DFT (PBEsol) gives Pt5PdCo6 [Immm] (+1.6% biaxial strain in the (001) plane) a lattice constant a of 3.812 Å, a b of 7.450 Å, a unit-cell parameter c of 11.06 Å, a density of 15.17 g cm⁻³, a mean NN distance of 2.616 Å and a minimum distance from Pd to its nearest neighbors of 2.624 Å. DFT (PBEsol) predicts that CuMnO2 [P-1] (-2% axial strain in the [100] direction) has an average electron effective mass of 0.99 mₑ. MACE-MPA-0 (machine-learned potential) gives V2Mo5 [C2/m] a shear modulus (VRH average) of 99.69 GPa, an aggregate Young's modulus Y (VRH) of 268.6 GPa, a Hill-averaged Poisson ratio of 0.347, a polycrystalline longitudinal sound velocity of 6.831 km s⁻¹, a transverse wave speed cT in a polycrystalline solid of 3.305 km s⁻¹ and a θD from elastic constants of 447.2 K. DFT (PBEsol) predicts that Sr3Ag2Zn2As4 [P-3m1] has a heat of formation of -0.71 eV per atom. r2SCAN meta-GGA predicts that Mo4NiGaS8 [F-43m] has a heat of formation of -0.89 eV per atom. DFT (PBEsol) gives SrMnIrAs2 [F222] a first-shell Ir bond distance (max.) of 2.437 Å. r2SCAN meta-GGA gives BaZn2As2 [P-3m1] (+2% isotropic strain within the (0001) plane) a strong optical absorption onset E_onset at 10 μm⁻¹ of 1.714 eV, an optical reflectivity at a wavelength of 589 nm of 41.24 %, a refractive index at a wavelength of 589 nm of 4.079, a refractive index at a wavelength of 193 nm of 1.203 and an optical constant k at λ = 193 nm of 2.323. HSE06 hybrid DFT predicts that W4Mo3 [R-3m] (remark: without LO-TO splitting) has a highest-frequency Γ mode without LO–TO splitting of 236 1/cm. DFT (PBEsol) predicts that Gd2Co2B3C [P1] (at 1.5 GPa) has a V/N of 12.8 Å3/atom. DFT (PBEsol) gives La2Ir3GaSi4 [P-4m2] (at 3 GPa) a computed energy band gap of 0.00 eV. r2SCAN meta-GGA gives InGa3P2Sb2 [Cmm2] (-3% uniaxial strain along [100]) a first-shell Sb bond distance (max.) of 2.724 Å and an average transverse strain of 0.675 %. r2SCAN meta-GGA predicts that EuCo4P3 [P4/mmm] (-1% isotropic strain within the (001) plane) has a V/N of 13.6 Å3/atom. r2SCAN meta-GGA gives FePd2Zn [I4/mmm] (collinear uudd ordering) an electronic density of states near the Fermi level (within about 0.4 eV) of 0.536 states/eV per atom and a maximum site-projected spin moment of 3.375 Bohr magnetons. HSEsol predicts that CaLaAuZn [F-43m] has an electronic density of states near the Fermi level (within about 0.2 eV) of 0.542 states/eV per atom and a mean magnitude of the group velocity on the Fermi surface of 4.841 10⁵ m/s. r2SCAN meta-GGA predicts that MnAu4Cd3 [I4/mmm] has an electronic density of states near the Fermi level (within about 0.2 eV) of 0.250 states/eV per atom, a spin polarization ratio near the Fermi energy of -3.90 % and a maximum site-projected spin moment of 4.178 Bohr magnetons. HSEsol predicts that TiV4W [F-43m] has a V/N of 13.7 Å3/atom. r2SCAN meta-GGA gives YSc2In2N5 [R3m] a V/N of 12.6 Å3/atom. DFT-LDA gives InSiTe3 [P-31m] (+4.5% shear, axes [11-20] and [1-100]) a computed energy band gap of 0.20 eV. vdW-DF2 predicts that Ba2Al2O5 [P4/mmm] (pressure: 10 GPa) has a V/N of 13.3 Å3/atom. MACE-MPA-0 (machine-learned potential) gives Nb4GaC2P [P-6m2] a V/N of 14.3 Å3/atom. r2SCAN meta-GGA gives Sn3Zn2Te5 [R-3m] (pressure: 2 GPa) a computed energy band gap of 0.00 eV. DFT-LDA predicts that SnTe2 [P63mc] has an electronic density of states near the Fermi level (within about 0.2 eV) of 0.532 states/eV per atom. SG4 gives As2S7 [P-1] a reciprocal of the direction-averaged inverse hole effective mass of 1.171 mₑ. PET-MAD-S 1.6+D3(BJ) (machine-learned potential) gives HfTe5 [Cmcm] (-4.5% axial strain in the [100] direction) an E_strained − E_unstrained of 13.88 meV atom⁻¹ and a stress along the uniaxial loading direction (positive for tension) of -3.087 GPa. DFT (PBEsol) gives ordered W0.75Mo0.25O3 [I4mm] (pressure: 3 GPa) (remark: doubtful) a reciprocal of the direction-averaged inverse hole effective mass of 1.633 mₑ. AM05+SOC gives 1T-VSe2 [P-3m1] (pressure: 0.5 GPa) a magnetization M of 0.22 μ_B/atom. AM05 gives Li2AgF3 [P-3m1] (pressure: 1.5 GPa) a V/N of 10.0 Å3/atom. r²SCAN+D3(BJ) predicts that CH7F5N6O2S [P-1] (pressure: 2 GPa) (remark: without LO-TO splitting) has a highest-frequency Γ mode without LO–TO splitting of 3697 1/cm. r²SCAN+D4 gives Ga3PAs2 [Immm] a heat of formation of -0.05 eV per atom. PET-OMAD-S (machine-learned potential) predicts that Pb5Sn2Se7 [Immm] (Immm atomic arrangement with 29% mixed pairs) has a heat of formation of -0.50 eV per atom. HLE17 predicts that LaCo [P63/mmc] (+1% isotropic strain within the (0001) plane) has an electronic density of states near the Fermi level (within about 0.2 eV) of 0.800 states/eV per atom, a mean magnitude of the group velocity on the Fermi surface of 2.239 10⁵ m/s, a spin polarization ratio near the Fermi energy of -38.89 % and a maximum site-projected spin moment of 1.236 Bohr magnetons. HSE06 hybrid DFT gives CaLaBiZrO6 [R3] (with the lattice vectors of SrLaBiZrO6) a mean NN distance of 2.170 Å and an average of the 6 shortest interatomic distances from the Ca site of 2.403 Å.